{"formula": "MgSi2B12", "sg": "Pnma, #62", "xc": "r²SCAN+rVV10", "largest Brillouin scattering figure of merit n⁷p²/ρv [10⁻⁹ m² s/kg]": 265, "mean refractive index change per unit pressure [10⁻³ per GPa]": 0.04, "largest stress-optical coefficient [per TPa]": 5.88, "maximum M_2 (longitudinal acoustic mode) [10⁻¹⁵ s³/kg]": 1.27}
{"formula": "vacancy-ordered double perovskite cesium hexabromoplatinate", "xc": "r²SCAN+rVV10", "largest Brillouin scattering figure of merit n⁷p²/ρv [10⁻⁹ m² s/kg]": 1044.9, "mean refractive index change per unit pressure [10⁻³ per GPa]": 82.50, "largest stress-optical coefficient [per TPa]": 40.6, "maximum M_2 (longitudinal acoustic mode) [10⁻¹⁵ s³/kg]": 189.6}
{"formula": "NaLiGa2Te4", "sg": "C2, #5", "xc": "r²SCAN+rVV10", "largest Brillouin scattering figure of merit n⁷p²/ρv [10⁻⁹ m² s/kg]": 468.2, "mean refractive index change per unit pressure [10⁻³ per GPa]": 12.33, "largest stress-optical coefficient [per TPa]": 125.8, "maximum M_2 (longitudinal acoustic mode) [10⁻¹⁵ s³/kg]": 28.69}
{"formula": "ScVO2(SeO3)2", "sg": "P21/c, #14", "xc": "r²SCAN+rVV10", "largest Brillouin scattering figure of merit n⁷p²/ρv [10⁻⁹ m² s/kg]": 483.6, "mean refractive index change per unit pressure [10⁻³ per GPa]": 20.50, "largest stress-optical coefficient [per TPa]": 9.36, "maximum M_2 (longitudinal acoustic mode) [10⁻¹⁵ s³/kg]": 13.3}
{"formula": "RbTl2BSe3", "sg": "P21/m", "xc": "r²SCAN+rVV10", "largest Brillouin scattering figure of merit n⁷p²/ρv [10⁻⁹ m² s/kg]": 5054.2, "mean refractive index change per unit pressure [10⁻³ per GPa]": 90.31, "maximum M_2 (longitudinal acoustic mode) [10⁻¹⁵ s³/kg]": 369.9}
{"formula": "Tl2GeI4", "sg": "P-62m, #189", "xc": "r²SCAN+rVV10", "largest Brillouin scattering figure of merit n⁷p²/ρv [10⁻⁹ m² s/kg]": 2733.3, "mean refractive index change per unit pressure [10⁻³ per GPa]": 77.95, "largest stress-optical coefficient [per TPa]": 45.84, "maximum M_2 (longitudinal acoustic mode) [10⁻¹⁵ s³/kg]": 206.3}
{"formula": "Cs2HI3Cl2", "sg": "C2/m, #12", "xc": "r2SCAN meta-GGA", "remark": "relaxed again to a volume 9% larger than its try's", "largest Brillouin scattering figure of merit n⁷p²/ρv [10⁻⁹ m² s/kg]": 3551.3}
{"formula": "Ba6N3HI2", "sg": "P-3m1", "xc": "r²SCAN+rVV10", "largest Brillouin scattering figure of merit n⁷p²/ρv [10⁻⁹ m² s/kg]": 1508.7, "mean refractive index change per unit pressure [10⁻³ per GPa]": 21.68, "largest stress-optical coefficient [per TPa]": 59.76, "maximum M_2 (longitudinal acoustic mode) [10⁻¹⁵ s³/kg]": 30.2}
{"formula": "Rb2HgBr2F2", "sg": "I4/mmm, #139", "xc": "r²SCAN+rVV10", "largest Brillouin scattering figure of merit n⁷p²/ρv [10⁻⁹ m² s/kg]": 170, "mean refractive index change per unit pressure [10⁻³ per GPa]": 21.15, "largest stress-optical coefficient [per TPa]": 17.71, "maximum M_2 (longitudinal acoustic mode) [10⁻¹⁵ s³/kg]": 22.1}
{"formula": "Ca7Hg5O6Br12", "sg": "Pm, #6", "xc": "r²SCAN+rVV10", "largest Brillouin scattering figure of merit n⁷p²/ρv [10⁻⁹ m² s/kg]": 789.3, "mean refractive index change per unit pressure [10⁻³ per GPa]": 23.18, "largest stress-optical coefficient [per TPa]": 31.4, "maximum M_2 (longitudinal acoustic mode) [10⁻¹⁵ s³/kg]": 33.02}
{"formula": "Na2LiGa3Te6", "sg": "Fdd2", "xc": "r²SCAN+rVV10", "largest Brillouin scattering figure of merit n⁷p²/ρv [10⁻⁹ m² s/kg]": 872.2, "mean refractive index change per unit pressure [10⁻³ per GPa]": 23.95, "largest stress-optical coefficient [per TPa]": 155.6, "maximum M_2 (longitudinal acoustic mode) [10⁻¹⁵ s³/kg]": 64.7}
{"formula": "BaZnPF", "sg": "P4/nmm, #129", "xc": "r²SCAN+rVV10", "largest Brillouin scattering figure of merit n⁷p²/ρv [10⁻⁹ m² s/kg]": 318.4, "mean refractive index change per unit pressure [10⁻³ per GPa]": 2.66, "largest stress-optical coefficient [per TPa]": 20.1, "maximum M_2 (longitudinal acoustic mode) [10⁻¹⁵ s³/kg]": 10.5}
{"formula": "BaPbF6 (barium hexafluoroplumbate)", "sg": "R-3, #148", "xc": "r²SCAN+rVV10", "largest Brillouin scattering figure of merit n⁷p²/ρv [10⁻⁹ m² s/kg]": 68.9, "mean refractive index change per unit pressure [10⁻³ per GPa]": 9.08, "largest stress-optical coefficient [per TPa]": 3.5, "maximum M_2 (longitudinal acoustic mode) [10⁻¹⁵ s³/kg]": 3.77}
{"formula": "Rb3Mg2H7", "sg": "I4/mmm, #139", "xc": "r²SCAN+rVV10", "largest Brillouin scattering figure of merit n⁷p²/ρv [10⁻⁹ m² s/kg]": 86.0, "mean refractive index change per unit pressure [10⁻³ per GPa]": 9.49, "largest stress-optical coefficient [per TPa]": 8.55, "maximum M_2 (longitudinal acoustic mode) [10⁻¹⁵ s³/kg]": 2.51}
{"formula": "BaCa7Br8F8", "sg": "Pmm2", "xc": "r2SCAN meta-GGA", "largest Brillouin scattering figure of merit n⁷p²/ρv [10⁻⁹ m² s/kg]": 266.7, "mean refractive index change per unit pressure [10⁻³ per GPa]": 34.83, "largest stress-optical coefficient [per TPa]": 20.8, "maximum M_2 (longitudinal acoustic mode) [10⁻¹⁵ s³/kg]": 72.46}
{"formula": "Cs2SeBr2Cl4", "sg": "I4/mmm, #139", "xc": "r²SCAN+rVV10", "largest Brillouin scattering figure of merit n⁷p²/ρv [10⁻⁹ m² s/kg]": 1247, "mean refractive index change per unit pressure [10⁻³ per GPa]": 71.40, "largest stress-optical coefficient [per TPa]": 30.8, "maximum M_2 (longitudinal acoustic mode) [10⁻¹⁵ s³/kg]": 158.32}
{"formula": "Zn4TeCl6", "sg": "R3", "xc": "r²SCAN+rVV10", "largest Brillouin scattering figure of merit n⁷p²/ρv [10⁻⁹ m² s/kg]": 499.8, "mean refractive index change per unit pressure [10⁻³ per GPa]": 42.25, "largest stress-optical coefficient [per TPa]": 41.3, "maximum M_2 (longitudinal acoustic mode) [10⁻¹⁵ s³/kg]": 41.19}
{"formula": "B1 barium telluride", "xc": "r²SCAN+rVV10", "largest Brillouin scattering figure of merit n⁷p²/ρv [10⁻⁹ m² s/kg]": 690, "mean refractive index change per unit pressure [10⁻³ per GPa]": 22.56, "largest stress-optical coefficient [per TPa]": 21.33, "maximum M_2 (longitudinal acoustic mode) [10⁻¹⁵ s³/kg]": 28.07}
{"formula": "Na3AlSb2", "sg": "Ibam", "xc": "r²SCAN+rVV10", "largest Brillouin scattering figure of merit n⁷p²/ρv [10⁻⁹ m² s/kg]": 1716, "mean refractive index change per unit pressure [10⁻³ per GPa]": 13.64, "largest stress-optical coefficient [per TPa]": 107.38, "maximum M_2 (longitudinal acoustic mode) [10⁻¹⁵ s³/kg]": 71.11}
{"formula": "Ba2RuH6", "sg": "Fm-3m, #225", "xc": "r²SCAN+rVV10", "largest Brillouin scattering figure of merit n⁷p²/ρv [10⁻⁹ m² s/kg]": 158.2, "mean refractive index change per unit pressure [10⁻³ per GPa]": 11.28, "largest stress-optical coefficient [per TPa]": 11.9, "maximum M_2 (longitudinal acoustic mode) [10⁻¹⁵ s³/kg]": 9.49}
{"formula": "Cs2GeTeS2", "sg": "C2/m, #12", "xc": "r²SCAN+rVV10", "largest Brillouin scattering figure of merit n⁷p²/ρv [10⁻⁹ m² s/kg]": 1094.4, "mean refractive index change per unit pressure [10⁻³ per GPa]": 69.32, "largest stress-optical coefficient [per TPa]": 121.7, "maximum M_2 (longitudinal acoustic mode) [10⁻¹⁵ s³/kg]": 408.4}
{"formula": "Pb2I3Br", "sg": "P21/m, #11", "xc": "r²SCAN+rVV10", "largest Brillouin scattering figure of merit n⁷p²/ρv [10⁻⁹ m² s/kg]": 4093}
{"formula": "TlSrPS4", "sg": "Pnma, #62", "xc": "r²SCAN+rVV10", "largest Brillouin scattering figure of merit n⁷p²/ρv [10⁻⁹ m² s/kg]": 2402.8, "mean refractive index change per unit pressure [10⁻³ per GPa]": 48.13, "largest stress-optical coefficient [per TPa]": 48.32, "maximum M_2 (longitudinal acoustic mode) [10⁻¹⁵ s³/kg]": 135.4}
{"formula": "SrZnSnSe4", "sg": "Ama2", "xc": "r²SCAN+rVV10", "largest Brillouin scattering figure of merit n⁷p²/ρv [10⁻⁹ m² s/kg]": 1616, "mean refractive index change per unit pressure [10⁻³ per GPa]": 33.66, "largest stress-optical coefficient [per TPa]": 24.06, "maximum M_2 (longitudinal acoustic mode) [10⁻¹⁵ s³/kg]": 52.98}